Calculated properties

HSE12 run on Ga2TeSe (space group C2/m), sheet, 2 layers finished: EA = 3.65 eV
DFT-r2SCAN run on AcSCl (space group F-43m), (110) surface, 12.3 Å film finished: EA = 1.48 eV
optB88-vdW run on Li3NbO4 (lithium orthoniobate) (space group I4/mmm, no. 139), (1 0 0) slab, film thickness 6.1 Å finished: EA = 4.63 eV
HSEsol run on Hf2SnS5Se, Zr substituting for Hf (next to 6 S) in a sheet, 1 in 6 finished: EA = 5.35 eV
DFT-HSE06 run on BaCuCrTe3 (space group P21/m, no. 11), (0 1 0) slab, film thickness 4.2 Å finished: EA = 4.60 eV
HSE06+D3(BJ) run on AgPbI3 (space group Cmc21, no. 36), two-dimensional structure, 1-layer finished: EA = 3.58 eV
r2SCAN+D3(BJ)-ATM run on BaZn2Sb2 (space group P-3m1, no. 164), (11-20) slab, film thickness 6.8 Å finished: EA = 2.83 eV
DFT-HSE06 run on NaAcPb2S4 (space group I4/mmm, no. 139), (1 0 0) slab, film thickness 11.8 Å finished: EA = 2.42 eV
DFT (LDA) run on ZnAlSbTe (space group R3m, no. 160), (11-20) slab, film thickness 6.5 Å finished: EA = 4.59 eV
PBEsol+D3(BJ) run on In4P3As (space group P3m1), (11-20) surface, 6.3 Å film finished: EA = 4.17 eV
DFT (LDA) run on La2OSe2 (space group Cmc21, no. 36), (1 1 0) slab, film thickness 16.1 Å finished: EA = 3.82 eV
DFT-r2SCAN run on RbNaPb2As2 (space group P3m1, no. 156), (11-20) slab, film thickness 10.7 Å finished: EA = 2.99 eV
DFT-r2SCAN run on Tl2ReCl2Br4 (space group C2/m, no. 12), (0 0 1) slab, film thickness 5.9 Å (remark: not the ground state) finished: EA = 4.59 eV
DFT-r2SCAN run on ordered Sn0.25Si0.75 (space group Imm2, no. 44), (0 1 0) slab, hydrogen-terminated film, 6.6 Å thick finished: EA = 3.68 eV
DFT-HSE06 run on MgZnSi2O6 (space group C2/c, no. 15), (0 0 1) slab, film thickness 5.0 Å finished: EA = 2.49 eV
EV93 run on HfPt4S4Se6 (space group Cm, no. 8), two-dimensional structure, layer count 2 (remark: doubtful) finished: EA = 4.33 eV
DFT-r2SCAN run on Sn3SeTe2 (space group P-3m1, no. 164), (11-20) slab, film thickness 4.4 Å finished: EA = 3.66 eV
DFT-PBEsol run on CsBr3 (space group R-3m), (11-20) surface, 16.0 Å film finished: EA = 4.30 eV
r2SCAN+rVV10 run on Sb2S3 (antimony sulfide), two-dimensional structure finished: EA = 4.10 eV
MGGAC run on HfSSe (space group P21/m, no. 11), two-dimensional structure, layer count 2 finished: EA = 5.18 eV
DFT-PBEsol run on Pb6STe5 (space group P-3m1, no. 164), (10-10) slab, film thickness 3.9 Å finished: EA = 4.17 eV
r2SCAN+D3(BJ) run on InBr3 (indium(III) bromide) (space group C2/m, no. 12), two-dimensional structure, 1-layer finished: EA = 4.06 eV
r2SCAN+D3(BJ) run on ZrTi2Sn2Se10 (space group C2/m), sheet, 1 layer finished: EA = 5.41 eV
DFT-PBEsol run on KAg2VO4 (space group I-42m, no. 121), (1 0 0) slab, film thickness 14.5 Å finished: EA = 4.20 eV
DFT (LDA) run on HfSn2S3Se3, Pb at the Sn position (next to 4 S and 2 Se) in a sheet, x_Pb = 25% finished: EA = 6.14 eV
HLE17 run on ordered Sc0.5Al0.5N, (001) slab, approximately 8 Å thick, {100} in cubic notation, with gallium replacing the outermost scandium finished: EA = 4.93 eV
DFT-PBEsol run on CuBSSe (space group Cc, no. 9), (0 1 0) slab, film thickness 14.4 Å finished: EA = 4.03 eV
DFT-r2SCAN run on stishovite (SiO2) (space group P42/mnm), (100) surface, 10.5 Å film finished: EA = 3.47 eV [measured: SiO2 (phase not stated): electron affinity = 0.9 eV]
optB88-vdW run on CaMgSi2P4 (space group I-4, no. 82), (1 0 0) slab, film thickness 15.8 Å finished: EA = 4.86 eV
DFT-HSE06 run on KBH4 (potassium borohydride) (space group P42/nmc, no. 137), (0 0 1) slab, film thickness 6.5 Å finished: EA = 0.67 eV
DFT-HSE06 run on ordered PbS0.75Se0.25 (space group Pmmn, no. 59), (0 0 1) slab, film thickness 16.8 Å finished: EA = 3.46 eV
N12-SX run on ScI3, sheet finished: EA = 3.47 eV